DFT results

NaCd$_2$InS$_4$(11$\bar{2}$3) [R32, no. 155]
functional: r2SCAN+rVV10
remark: perhaps lowered by a distortion
E$_{surf}$: 0.22 J m-2

Na$_5$LiB$_6$O$_{12}$(201) [P1, no. 1]
functional: r²SCAN
E$_{surf}$: 0.63 J m-2

ZrNb3Mn8 [P-4m2], (101) surface
functional: r²SCAN
E$_{surf}$: 2.16 J m-2

BeB2O4 [I-42d], (101) surface
functional: r²SCAN
remark: may be polar
E$_{surf}$: 1.70 J m-2

RaTl2GePo4 [P-421c], (110) surface
functional: r²SCAN
remark: may be polar
E$_{surf}$: 0.29 J m-2

Mg$_2$Sc$_3$TiS$_8$(02$\bar{2}$1) [R$\bar{3}$m, no. 166]
functional: r²SCAN
remark: may be polar
E$_{surf}$: 0.74 J m-2

Cu$_2$CdSiTe$_2$Se$_2$(001) [Fmm2, no. 42]
functional: r²SCAN
E$_{surf}$: 0.30 J m-2

La$_5$CuTi$_2$O$_7$S$_5$(001) [Pmm2, no. 25]
functional: r²SCAN
E$_{surf}$: 0.40 J m-2